Calculated properties

CaHgF4 (P4/nmm), (2+2) SL
functional: DFT (LDA)
formation energy from the elements: -2.9 eV per atom

Mg2PbSiPAs3 (P1)
functional: PET-OMAD-S (machine-learned potential)
formation energy from the elements: -0.2 eV per atom

Ru5IrNi3 (P31m)
functional: DFT (r2SCAN)
formation energy from the elements: 0.1 eV per atom

ordered Ba0.5Ca1.5SnBi (Fmmm)
functional: hybrid DFT (HSE06)
formation energy from the elements: -0.7 eV per atom

Cu2HgSnSe2Te2 (Fmm2)
functional: r²SCAN+SOC
remark: doubtful: it includes the strain energy of another functional's geometry
formation energy from the elements: -0.2 eV per atom

LuCo2B2 (Fddd)
functional: DFT (PBEsol)
formation energy from the elements: -0.6 eV per atom

KGeAs (R3m)
functional: PBEsol+D3(BJ)
remark: doubtful: it includes the strain energy of another functional's geometry
formation energy from the elements: -0.3 eV per atom

Ta3Pt4 (I4/mmm)
functional: optB86b-vdW
remark: doubtful: it includes the strain energy of another functional's geometry
formation energy from the elements: -0.7 eV per atom

ordered ZrPtSTe2.5Se0.5 (Cm)
functional: DFT (PBEsol)
remark: doubtful: it includes the strain energy of another functional's geometry
formation energy from the elements: -0.7 eV per atom

K2CuBr (Cmcm)
functional: r²SCAN+D3(BJ)
formation energy from the elements: -0.8 eV per atom

Cu2InBTe2Se2 (P1)
functional: PET-OMAD-S (machine-learned potential)
formation energy from the elements: -0.1 eV per atom

Ba2CoAgC (P4/mmm)
functional: mBEEF
formation energy from the elements: 0.1 eV per atom

ordered MgHf0.5Zr0.5Au2 (P4/mmm)
functional: SCAN+rVV10
remark: doubtful: it includes the strain energy of another functional's geometry
formation energy from the elements: -0.8 eV per atom

LaTeF (P4/nmm)
functional: DFT (PBEsol)
formation energy from the elements: -2.7 eV per atom

TaTiZn4 (Pmmm)
functional: DFT (r2SCAN)
formation energy from the elements: -0.1 eV per atom

NaBiTe2 (R3m)
functional: DFT (PBEsol)
formation energy from the elements: -0.5 eV per atom